{"compound": "orthorhombic SrGa2In2 intermetallic", "space_group": "Imm2", "method": "PBE", "formation energy per atom [eV per atom]": -0.31}
{"compound": "SnBiSbS4", "system": "2D form", "method": "PBE", "formation energy per atom [eV per atom]": -0.31}
{"compound": "orthorhombic Ag2Ga2TeSe3", "space_group": "Fmm2", "method": "PBEsol", "formation energy per atom [eV per atom]": -0.33}
{"compound": "WNbSi4", "space_group": "C2/m", "method": "PET-MAD-S 1.6 (machine-learned potential)", "formation energy per atom [eV per atom]": -0.38}
{"compound": "tetragonal lanthanum bismuth aluminum oxide (LaBiAl2O6)", "space_group": "P42/mcm", "method": "PBEsol", "formation energy per atom [eV per atom]": -2.77}
{"compound": "β-germanium(IV) nitride", "space_group": "P63/m", "lab value": "Ge3N4 (phase not stated): formation enthalpy = -0.0973 eV/atom (298 K)", "method": "PET-OMat-S (machine-learned potential)", "formation energy per atom [eV per atom]": -0.10}
{"compound": "TiTaNbC3", "space_group": "P3m1", "method": "MS2", "remark": "doubtful: it includes the strain energy of another functional's geometry", "formation energy per atom [eV per atom]": -0.72}
{"compound": "NbP", "space_group": "Fm-3m", "method": "PBEsol", "formation energy per atom [eV per atom]": -0.69}
{"compound": "ScTaAg2Ga2", "space_group": "Pmc21", "method": "PBEsol", "formation energy per atom [eV per atom]": -0.23}
{"compound": "hexagonal TiSiC2", "space_group": "P63mc", "method": "SevenNet-0 (machine-learned potential)", "formation energy per atom [eV per atom]": -0.24}
{"compound": "monoclinic indium gallium aluminum antimonide (InGa3Al2Sb6)", "space_group": "Cm", "method": "PBE", "remark": "doubtful: it includes the strain energy of another functional's geometry", "formation energy per atom [eV per atom]": -0.15}
{"compound": "tetragonal barium tin niobium oxide (Ba2SnNbO6)", "space_group": "P4/mmm", "method": "SevenNet-l3i5 (machine-learned potential)", "formation energy per atom [eV per atom]": -2.46}